hexagonal InCuSn₂ intermetallic (P6̄m2), lattice parameters set to AuCuSn₂ values / PBE / average nearest-neighbour interatomic distance 2.635 Å / avg. NN distance at the In site (8 neighbors) 2.928 Å
orthorhombic W₃MoGeSi₇ (Pmm2), under +1.5% shear between [001] and [010] / r2SCAN / average nearest-neighbour interatomic distance 2.585 Å / minimum first-shell distance around W 2.592 Å / first-shell W bond distance (max.) 2.680 Å
tetragonal CuAuSn intermetallic (I4/mmm), (110) in-plane biaxial strain of -4.5%, no out-of-plane cell relaxation / PBE / average nearest-neighbour interatomic distance 2.629 Å / minimum first-shell distance around Cu 2.613 Å / first-shell Cu bond distance (max.) 2.948 Å
InAl3O6 (R-3), on the lattice of InGa3O6 / PBE / average nearest-neighbour interatomic distance 1.980 Å / avg. NN distance at the Al site (6 neighbors) 2.033 Å
Ba3CdTa2O9 (P-3m1), +1.5% biaxial strain in the (0001) plane, other dimensions held / PBE / average nearest-neighbour interatomic distance 2.215 Å / minimum first-shell distance around Ba 2.964 Å / first-shell Ba bond distance (max.) 3.065 Å
hexagonal zirconium molybdenum sulfide ZrMoS₄ (P6̄m2), lattice parameters set to TiMoS₄ values / PBE+D3(BJ) / average nearest-neighbour interatomic distance 2.452 Å / avg. NN distance at the Zr site (6 neighbors) 2.493 Å
AuBr (P42/ncm) / PBE+D3(BJ) (remark: doubtful) / average nearest-neighbour interatomic distance 2.485 Å / avg. NN distance at the Br site (2 neighbors) 2.485 Å
Zn3Al2Ge3N8 (Cmm2), +2.25% biaxial strain in the (001) plane, other dimensions held / PBEsol / average nearest-neighbour interatomic distance 1.884 Å / minimum first-shell distance around Al 1.818 Å / first-shell Al bond distance (max.) 2.035 Å
layered lithium cobalt dioxide (R3̄m), (0001) in-plane biaxial strain of +3%, no out-of-plane cell relaxation / PBE / average nearest-neighbour interatomic distance 2.012 Å / minimum first-shell distance around O 1.962 Å / first-shell O bond distance (max.) 2.162 Å
rhombohedral platinum telluride PtTe (R3̄m), +3% uniaxial deformation along [11̄00], cell otherwise fixed / PBE+D3(BJ) / average nearest-neighbour interatomic distance 2.621 Å / minimum first-shell distance around Te 2.621 Å / first-shell Te bond distance (max.) 2.625 Å
MoS2, sheet, -2.4% biaxial strain in its plane / PBE / average nearest-neighbour interatomic distance 2.396 Å / thickness between the outermost atoms 3.178 Å / minimum first-shell distance around S 2.396 Å / first-shell S bond distance (max.) 2.396 Å
Ga3Al2AsSb4 (Cm), -3% biaxial strain in the (001) plane, other dimensions held / PBEsol / average nearest-neighbour interatomic distance 2.525 Å / minimum first-shell distance around As 2.414 Å / first-shell As bond distance (max.) 2.465 Å